Calculated properties

CaLaCeZn in I4/mmm, no. 139 / PET-OMat-S (machine-learned potential) / C44 21.31 GPa / Poisson's ratio (Hill) 0.254 / longitudinal wave speed c_L in a polycrystal 3.177 km/s / polycrystalline transverse sound velocity 1.825 km/s / Debye characteristic temperature from elastic data 189.2 K
KLaF4 in P4/mmm / PBEsol / calculated minimum direct energy gap 6.633 eV
Ag2H6P2IBr in Pm / r2SCAN / theoretical density 3.656 g/cc / ⟨d_NN⟩ 1.792 Å / lattice parameter a 4.318 Å / unit-cell edge length b 6.420 Å / unit-cell edge length c 8.047 Å / conventional unit-cell parameter β 92.80 deg
AgCuCdGeS₄ in I4̄, no. 82 / LDA / lowest zone-centre optic mode frequency (negative when imaginary) 43.82 cm^-1
CuAl₇ in P1̄, no. 2 / LDA / electronic DOS in a window of about ±0.2 eV centered on the Fermi energy 0.348 states/eV per atom
KTlI2 in R3m, +3% uniaxial strain along [11-20] / PET-OMat-S (machine-learned potential) / energy relative to the unstrained structure 1.340 meV atom⁻¹ / applied uniaxial stress (σ > 0 for tension) 0.306 GPa
CIN in R3m, no. 160, at 2 GPa / vdW-DF2 / lowest zone-centre optic mode frequency (negative when imaginary) 151.8 cm^-1
Sr₃Al₂As₄ in C2/c, no. 15 / r2SCAN / shortest As nearest-neighbour distance 2.466 Å / largest As–ligand distance in the first coordination shell 2.531 Å